DFT results

Mn2YP2 in I4/mmm
functional: MACE-MPA-0 (machine-learned potential)
K0: 141 GPa

SnHf3 in Pm-3m
functional: HSE06
average DOS within approximately ±0.2 eV of the Fermi level: 0.558 states/eV per atom
average Fermi velocity: 4.454 10⁵ m/s

SnMn3 in Pm-3m
functional: LDA
remark: not the ground state
net magnetic moment μ: 1.3 μB per atom

SnAu2Sb in P4/mmm, uniaxial strain ∥ [110]: -0.8%
functional: MS-PBEl
volume per atom: 23 Å3/atom

Pb4Sn5Si3 in P3m1, pressurized to 0.5 GPa
functional: r2SCAN
volumetric strain: -1.141 %

Nb3TiSi2Sn2 in P-3m1, P-3m1 ordering, 5% unlike pairs
functional: OFR2
average DOS within approximately ±0.4 eV of the Fermi level: 0.510 states/eV per atom

WNbS2Se2 in P-3m1
functional: r²SCAN+D3(BJ)-ATM
average DOS within approximately ±0.4 eV of the Fermi level: 0.365 states/eV per atom

C5H8Se3 in C2/c
functional: optB88-vdW
mh* (harmonic average over directions): 2.220 m_0

CuNi2Zr3 in Cmmm
functional: PBEsol
formation energy per atom: -0.3 eV/atom

InCuMg5 in P4/mmm
functional: LDA
average DOS within approximately ±0.2 eV of the Fermi level: 0.325 states/eV per atom

Ti2Te3 in R-3, +3% biaxial strain in the (10-10) plane
functional: v2-sregTM
average DOS within approximately ±0.2 eV of the Fermi level: 0.797 states/eV per atom

RhCr5 in P4/mmm
functional: r2SCAN
remark: doubtful
net magnetic moment μ: 0.5 μB per atom